Crystal  System  Functional  Remark  Result
GaMe3 adsorbed on amorphous SiO2 with 4.1 F per nm²  adsorbed without dissociation, 0.69/nm²  r²SCAN+rVV10  one small patch, and a learned potential made the glass; the surface is metastable, as it has a lower form  q_ads (Bader, net) 0.03 e; vacuum level shift ΔE_vac due to adsorption 0.01 eV
CH3CH* on Si-terminated TiSi(210) (cell axes b < c < a)  -  rev-vdW-DF2  -  total net Bader charge summed over the adsorbate atoms -1.13 e; adsorption-induced work function change at a coverage of one adsorbate per 0.97 nm² -0.45 eV; highest harmonic vibrational frequency of the adsorbate 3004 cm⁻¹